r2SCAN+rVV10 gives V_O near the interface of amorphous HfO₂ deposited on monolayer MoS₂ (6.1 Å into the amorphous HfO2 from interface 1, total charge +2, reaction: H in the O vacancy + H on a nearby anion → the vacancy + H2) (remark: one path at one site in one model; the products have a lower arrangement; not checked against measurements) an activation energy for the reverse reaction, Ea,r of 0.08 eV.

r2SCAN+rVV10 predicts that the reaction MoO2Cl2 → MoO2Cl* + Cl* (dissociative adsorption) on bare GaN(101̄0) facet (0.99 nm² cell) (remark: this method missed its lab check on barriers; a higher saddle may lie on the way; the saddle covers only a later part of the step; the saddle covers only part of the step; the saddle may be that of another motion) has a backward reaction barrier of 0.44 eV.

r2SCAN+rVV10 predicts that the reaction MoO2Cl2 → MoOCl2* + O* (dissociative adsorption) on adsorbate-free W(110) (1.13 nm² cell) (remark: this method missed its lab check on barriers; a barrierless path may exist; a higher saddle may lie on the way; a lower path may exist; a structure isn't fully relaxed; the saddle covers only a later part of the step; the saddle covers only part of the step) has a backward reaction barrier of 0.14 eV.

RPBE//r2SCAN+rVV10 predicts that the etch step *AlF + *O + HF(g) + H2O(g) → *AlF-F + *O-H + H2O(g) (HF splitting its H-F bond over AlF and O, with H2O as the proton's relay) on amorphous Al₂O₃ with 7.2 × 10¹⁴ F atoms/cm² (at a site with one Al that starts bonded to F at 1.78, O at 1.80, O at 1.88, O at 1.88 and O at 1.88 Å, 1.11 nm² cell) (remark: not checked against measurements; a barrierless path may exist; a higher saddle may lie on the way; a lower path may exist; a surface atom is also pulled from its site; one patch of a glass that a learned potential made; one site of one small amorphous model; the saddle covers only a later part of the step; the saddle covers only part of the step; the surface is metastable, as it has a lower form) has a backward barrier from the surface-bound products of 0.01 eV.

HSE06-D3(BJ)//r2SCAN+rVV10 gives the reaction SiCl3* + H* → SiCl2* + HCl(g) (elimination from an adsorbed fragment; the group's Cl leaves with the other site's H) at two neighbouring atoms of a step's edge (Si-SiCl3 and Si-H) on otherwise H-covered Si(001)-(2×1) with SB steps (nonrebonded) (4.73 nm² cell) (remark: not checked against measurements; a lower path may exist; the path's product lies well above the lowest) a backward barrier from the adsorbed products of 0.63 eV.

HSE06-D3(BJ)//r2SCAN+rVV10 gives the etch step *Al + *NH2 + HCl(g) → *Al-Cl + NH3(g) (HCl turning NH2 into NH3; once the site has reacted with 1 HCl) on AlN(101̄0) with all top-layer Al and N atoms singly terminated by OH and H, respectively (0.93 nm² cell) (remark: not checked against measurements; a barrierless path may exist; includes the relief of any strain from the step before; other bonds change too; the path doesn't form the gaseous product; the surface is metastable, as it has a lower form) a backward barrier from the surface-bound products of 2.77 eV.

RPBE//r2SCAN+rVV10 gives the ligand transfer F* + HBr → Br* + HF, which hands Br to a top Sc atom (originally bonded to 5 F) on ScF₃(100), fivefold site (1.62 nm² cell) (remark: r2SCAN+rVV10 missed its lab check on barriers; a higher saddle may lie on the way; a lower path may exist; the saddle covers only a later part of the step; the saddle covers only part of the step; the saddle may be that of another motion) a backward barrier from the adsorbed product state of 0.01 eV.

ωB97M-V//r2SCAN+rVV10 predicts that the etch step (*N)2(*NH)Si(NH2) + HF(g) → (*N)(*NH)SiF(NH2) + *NH (HF breaking the Si-N back bond (to *N), with a neighbouring group of the surface as the proton's relay) on Si₃N₄(0001) (β phase) covered by NH₂ at 6.0 per nm² and NH at 6.0 per nm² (1.50 nm² cell) (remark: r2SCAN+rVV10 missed its lab check on barriers) has a backward reaction barrier of 1.54 eV.

RPBE//r2SCAN+rVV10 predicts that the etch step *TiBr3 + HBr(g) → *TiBr3-Br + H (on 1 O), where Br is shared with Ti (HBr splitting its H-Br bond; once the site has reacted with 3 HBr) on pristine (001) facet of anatase TiO₂ (1.28 nm² cell) (remark: not checked against measurements; a higher saddle may lie on the way; the product isn't quite the equation's; the saddle covers only a later part of the step; the saddle covers only part of the step; the surface is metastable, as it has a lower form) has a reverse reaction barrier with an intermediate as the initial state of 1.11 eV.

r2SCAN+rVV10 predicts that the •Si≡O3 defect near the interface of SiO₂ on Si-strained Si₀.₅Ge₀.₅(001) (3.6 Å into the amorphous SiO2 from interface 2, total charge 0, reaction: Si-H + HF → Si-F + H2) (remark: one path at one site in one model; not checked against measurements) has an activation energy for the reverse reaction, Ea,r of 2.61 eV.

HSE06 gives an N dangling bond bonded to two Si, close to the interface of Si₂N₂O on (001) Si (0.9 Å into the amorphous Si2N2O from interface 1, total charge +1, reaction: N-H → bare N + H in a nearby bond) (remark: one path at one site in one model; the atom ends bonded to another, not bare; an end point may not be fully relaxed; not checked against measurements) an activation energy for the reverse reaction, Ea,r of 0.58 eV.

r2SCAN gives an O vacancy near the interface of amorphous SiO2 on amorphous InGaZnO4 (0.8 Å into the amorphous InGaZnO4 from interface 1, total charge +2, reaction: among the atoms of H in the O vacancy + H on a nearby anion, a step that breaks Zn-O, Zn-O, O-H and Si-H and forms Ga-O, Zn-O, Zn-O, O-H and Si-H) (remark: one path at one site in one model; a more direct path may be much lower; an end point may not be fully relaxed; only one step of a longer route, starting from an intermediate; not checked against measurements) an activation energy for the reverse reaction, Ea,r of 0.87 eV.

HSE06-D3(BJ)//r2SCAN+rVV10 predicts that the ligand transfer F* + SiHCl3 → Cl* + SiHFCl2, which hands Cl to a top Zn atom (originally bonded to 4 F and 1 O) on fluorinated wurtzite ZnO(101̄0) with 11.9 F/nm² (1.34 nm² cell) (remark: r2SCAN+rVV10 missed its lab check on barriers; a higher saddle may lie on the way; the by-product is still bonded; the saddle covers only a later part of the step; the saddle covers only part of the step; the surface is metastable, as it has a lower form) has a backward barrier from the adsorbed product state of 0.14 eV.

rev-vdW-DF2//r2SCAN+rVV10 gives the reaction SiH3* → SiH2* + H* (further dissociation; following SiH3(NiPr2) → SiH3* + NiPr2*; the grafted Si is bonded to one Ge of the surface) on bare Ge(100) with asymmetric dimers in a p(2×2) arrangement (1.28 nm² cell) (remark: not checked against measurements; a lower path may exist; a spin crossing wasn't calculated; a state may be no true minimum; a structure isn't fully relaxed; its electronic state is in doubt) a backward reaction barrier of 0.79 eV.

r2SCAN+rVV10 predicts that the etch step (*Si)3CH + O(g) → (*Si)3C• + OH(g) (O• taking H) on 4H-SiC(0001̄) with every top-layer C atom bearing a single H (0.98 nm² cell) (remark: this method missed its lab check on barriers; its electronic state is in doubt; on the hexagonally stacked one of this polytype's two terraces; semilocal DFT tends to lower or remove radicals' barriers) has a backward barrier from the adsorbed product state of 0.41 eV and an overall activation energy with desorption included, taken as the largest climb from any state to a later one of 0.42 eV.

rev-vdW-DF2//r2SCAN+rVV10 gives the etch step *Ta + *OH + HF(g) + NH3(g) → *Ta-F + H2O(g) + NH3(g) (HF turning OH into H2O, with NH3 as the proton's relay) on amorphous Ta₂O₅ slab terminated with OH at an areal density of 4.7 nm⁻² (at a site with one Ta that starts bonded to O at 1.88, O at 1.89, O at 1.90, O at 1.91 and O at 2.05 Å, 1.27 nm² cell) (remark: not checked against measurements; a higher saddle may lie on the way; one patch of a glass that a learned potential made; the saddle covers only a later part of the step; the saddle covers only part of the step; the surface is metastable, as it has a lower form) a backward barrier from the surface-bound products of 0.04 eV.